{"formula": "MnCo2Ga4", "sg": "R-3m", "xc": "r²SCAN", "magnetic moment [μB/atom]": 0.00}
{"formula": "Co4Ir3", "sg": "R-3m, rhombohedral", "xc": "r²SCAN", "magnetic moment [μB/atom]": 0.00}
{"formula": "CaZn15Si16As16P16", "sg": "C2, monoclinic", "xc": "r²SCANh", "magnetic moment [μB/atom]": 0.00}
{"formula": "Cu2SnSe2S", "sg": "Cc, monoclinic", "xc": "r²SCAN+rVV10", "magnetic moment [μB/atom]": 0.00}
{"formula": "Fe2Pd3", "sg": "Cmcm, orthorhombic", "xc": "r²SCAN", "magnetic moment [μB/atom]": 1.51}
{"formula": "V64PtSi31C32", "sg": "P-6m2, hexagonal", "xc": "r²SCAN", "magnetic moment [μB/atom]": 0.00}
{"formula": "TiPt2Cu", "sg": "P4/mmm", "xc": "r²SCAN", "remark": "the magnetic order is undecided", "magnetic moment [μB/atom]": 0.00}
{"formula": "Sr2PdGe", "sg": "Amm2", "xc": "r²SCAN+rVV10", "magnetic moment [μB/atom]": 0.00}